| Formula | Space group | Case | Theory | Result |
|---|---|---|---|---|
| AsBrHg₃Se₄ | P6₃mc | - | r2SCAN+rVV10 and r2SCAN | maximum longitudinal piezoelectric modulus e 0.16 C/m2; maximum longitudinal piezoelectric strain constant 6.5 pC/N; max. shear d coefficient 5.4 pC/N; magnitude of dh 5.3 pC/N; largest longitudinal piezoelectric voltage constant 68.8 mV m/N; maximum k_t² 0.9 % |
| Gd₄O₉Sr₃ | R3 | temperature: 300 K | DFT-r2SCAN | force from third-order IFCs as % of that from second-order IFCs at classical thermal displacements 15; percentage of the inverse lifetime of heat-carrying phonons due to four-phonon collisions 11; coherences' conductivity κC as a percentage of total lattice thermal conductivity 25 |
| FeLi₃N₂ | Ibam | temperature: 600 K | DFT-r2SCAN | median mean free path of heat carriers 5.7 nm; median group velocity of heat-carrying phonons 5.4 km s⁻¹; median relaxation time of heat-carrying phonons 1.1 ps |
| Ir₃Si | I4/mcm | - | DFT-r2SCAN | percentage change in lattice constant a for a volume change of 1% 0.37; per cent change in c-axis length for a unit-cell volume change of 1 per cent 0.26 |